Computed values

| Compound | Symmetry | System | Functional | Result |
|---|---|---|---|---|
| MgCd2STe2 | Cm | - | DFT-HSE06 | lattice constant a 16.41 Å; lattice constant b 4.465 Å; lattice constant c 10.62 Å |
| Ni2HfGe2 | P4/nmm | (100) surface, 7.5 Å film | DFT (LDA) | calculated band gap 0.0 eV |
| WMnFe4 | F-43m, cubic | - | DFT-PBEsol | density of states within about 0.4 eV of the Fermi level 1.188 states/eV per atom; spin polarisation near the Fermi level -16.68 %; largest spin moment on one atom 2.929 μB |
| TaMo11Ir4 | P1, triclinic | middle pair | PET-OMat-S (machine-learned potential) | interaction energy of the pair (negative for attraction) -0.031 eV |